Calculated properties

Q: What does GGA-PBEsol give for monoclinic Ga2SeS in P2/m (+1% axial strain along [010] at fixed cross-section) (remark: doubtful)?
A: The electron effective mass is 0.37 electron masses.

Q: What does PBE0 give for orthorhombic LiAgScAlSe4 in Aem2?
A: The calculated band gap is 2.29 eV.

Q: What does PET-OMat-S (machine-learned potential) give for cubic WRu in Pm-3m (in the unit cell of TiRu)?
A: The elastic constant C11 is 56.84 GPa, the elastic constant C12 is 462.3 GPa and the elastic constant C44 is 78.81 GPa.

Task: estimate the PET-OMAD-S (machine-learned potential) result for hexagonal Hf2TlC in P63/mmc (uniaxial strain ∥ [0001]: -3%).
Answer: volume 17.1 Å³ per atom

Q: What does GGA-PBEsol give for rhombohedral Ag3NO3Se in R3c?
A: The volume is 14.7 Å³ per atom.

Task: estimate the GFN1-xTB (tight binding) result for orthorhombic SnGeSi8 in Imm2.
Answer: volume 23.0 Å³ per atom

Task: estimate the DFT-LDA result for Na2HI in P4/mmm.
Answer: bulk modulus 20 GPa

Task: estimate the EAM (force field) result for AlMo in C2/m (remark: doubtful: it relaxed to a cell whose proportions differ from the given one's by over 8%).
Answer: volume 16.7 Å³ per atom

Task: estimate the rVV10 result for trigonal WTi2S2Se2Te2 in P3m1.
Answer: volume 23.3 Å³ per atom

Q: What does HSE give for Sr5N2Se2 in C2/m (at 2 GPa)?
A: The electron effective mass is 0.28 electron masses.

Task: estimate the r²SCAN result for rhombohedral KMg2Zn2Bi3 in R-3m.
Answer: calculated band gap 0.00 eV

Q: What does MACE-MPA-0 (machine-learned potential) give for tetragonal MgZn2O3 in I-4m2?
A: The volume is 12.4 Å³ per atom.